Simulation summary

| Compound | Case | Functional | Remark | Closest Cl-W approach [Å] | Average Bader charge of the Cl solute atoms [e] | avg. Voronoi volume (Cl solutes) [Å^3] |
|---|---|---|---|---|---|---|
| Cl at the 52.2° Σ75 (3 -4 0)/(2 -11 10) asymmetric GB in bcc W | lowest-energy solute arrangement identified, 2.66 per nm² | r²SCAN | the solute changed the boundary's structure | 2.36 | -0.74 | 18.2 |